First-principles data

We ran r2SCAN on r2SCAN+rVV10 geometries on intact adsorbed Si(OEt)4 on Ru(0001) with a quarter monolayer of atomic oxygen adsorbed at hcp hollows in a (2×2) arrangement (coverage 0.99 per nm²) and found that its work function with the adsorbate is 3.50 eV.
We ran r2SCAN on r2SCAN+rVV10 geometries on the adsorbed product of the step N2H4 → NHNH2* + H* (N2H4 dissociates at a bond to H) on bare Mo(110) (coverage 0.89 per nm²) (remark: the product may have lower forms) and found that its work function with the adsorbate is 3.84 eV.